- Ag3CuGe2S6 (P1): HSE energy of mixing from Cu2GeS3 and Ag2GeS3 in the Cc structure 6.458 meV/atom